Calculated properties

AgRh3Ni3Pt2 in Cm, monoclinic | LDA (remark: doubtful: it includes the strain energy of another functional's geometry) | formation energy referenced to the Fmm2 phases of AgRh3Pt5 and AgRh3Ni5 -6.056 meV/atom